DFT results

PBE0 run on Ge2BiSbTe5 (Cm, no. 8) (remark: doubtful) finished: calculated energy gap = 1.23 eV